Q: What does transition-state theory on optB88-vdW//r²SCAN+rVV10 give for bis(ethylcyclopentadienyl)ruthenium adsorbed on a full inhibitor layer of aniline (bound by aniline → aniline*; 3.3 per nm²), less one molecule per cell, on amorphous HfO2 with 6.7 F per nm² (1.19 nm² cell) (remark: not checked against measurements; one patch of a glass that a learned potential made; the slab has a lower form; with estimated vibrations)?
A: The Arrhenius activation energy of molecular desorption at 250 °C is 1.25 eV, the log10 of the rate coefficient for molecular desorption in s⁻¹ at 150 °C is 3.3, the log10 of the rate coefficient for molecular desorption in s⁻¹ at 250 °C is 6.2 and the log10 of the rate coefficient for molecular desorption in s⁻¹ at 350 °C is 8.1.

Q: What does transition-state theory on rev-vdW-DF2//r²SCAN+rVV10 give for the reaction MoCl5 → MoCl4* + Cl* at a full inhibitor layer of butanethiol (bound by BuSH → C4H9S* + ½ H2; 5.3 per nm²) on O-precovered W(110) (θ = 0.5 ML, threefold hollows, 2×1 structure) (1.70 nm² surface unit cell, gas-phase pressure of 10 Pa) (remark: not checked against measurements; a higher saddle may lie on the way; a product has no bond to the surface, and might desorb; an inhibitor lifts off the surface, over an unknown barrier; an unconfirmed saddle; each molecule is taken to wait as the bound ion; includes a rearrangement of the surface; the adsorbed precursor is ionized, so this holds only at about one per cell; the inhibitors move aside, over an unknown barrier; the product can fall back, so it assumes a further step that takes 1 s; with estimated vibrations)?
A: The common logarithm of the net per-site reaction rate in s⁻¹ at 250 °C, competition from other reactions ignored is -13.2, the common logarithm of the net per-site reaction rate in s⁻¹ at 400 °C, competition from other reactions ignored is -12.0 and the common logarithm of the net per-site reaction rate in s⁻¹ at 550 °C, competition from other reactions ignored is -12.3.

Q: What does r²SCAN+rVV10 give for the reaction [C11H19O2]* + Ru(tmm)(CO)3 → [C11H19O2]Ru(tmm)(CO)2* + CO (Ru(tmm)(CO)3 = tricarbonyl(trimethylenemethane)ruthenium) at a full inhibitor layer of 2,2,6,6-tetramethyl-3,5-heptanedione (enol) (bound by Hthd → C11H19O2* + ½ H2; 1.7 per nm²), less one molecule per cell, on clean TiN(100) surface (1.78 nm² surface unit cell) (remark: not checked against measurements; a lower path may exist; a structure isn't fully relaxed; from a constrained structure, not a true saddle; its electronic state is in doubt)?
A: The E_TS relative to the separated reactants is 2.43 eV and the surface reaction barrier starting from the adsorbed state is 3.94 eV.

Task: estimate the r²SCAN+rVV10 result for RuO4 adsorbed on a full inhibitor layer of (dimethylamino)dimethyl(octyl)silane (bound by SiMe2(nOct)(NMe2) → SiC12H28N* + ½ H2; 1.9 per nm²), less one molecule per cell, on bare Ru(0001) (1.57 nm² cell) (remark: the reference layer relaxed to a lower form).
Answer: d(O_ads–Ru_surf), shortest 1.92 Å, z(Ru, precursor) − z(top heavy atom, undisturbed layer) -2.8 Å and Bader net charge of the adsorbate -1.94 e